Calculated properties

compound; symmetry; system; functional; remark; Hf 4f binding energy shift relative to defect-free bulk in the initial-state approximation (single atom 2.4 Å from the defect centre) [eV]; Hf 4f binding energy shift relative to defect-free bulk in the initial-state approximation (single atom 2.6 Å from the defect centre) [eV]
HfZrO4; Pc; N on O's site next to Y on Zr's site, polar orthorhombic phase, Hf and Zr in alternate (001) planes, charge +2, on the O site with 2 Hf at 2.04 to 2.13 Å and 1 Zr at 2.17 Å; r2SCAN; "such values missed their lab check, which had only other elements; the frozen core may make Hf's shifts 10 to 20% too large"; -0.04; 0.23